Calculated properties

compound & space group & system & theory & remark & result \\
\hline
cubic strontium titanate & Pm-3m & P atom occupying a Ti lattice site & DD-RSH-CAM & this method missed its lab check & ε(+1/-1) − Ev 4.12 eV; Ec − ε(+1/-1) 0.15 eV \\
Gd-doped wurtzite AlN with Gd on 16.7% of cation sites & - & (0001) film, equibiaxial strain -2%, one SQS realization (Al40Gd8N48), single polarization domain & r2SCAN+rVV10 & - & clamped-ion e33 -0.64 C m⁻²; e33^int 1.83 C m⁻²; C33 at fixed internal atomic coordinates 439 GPa \\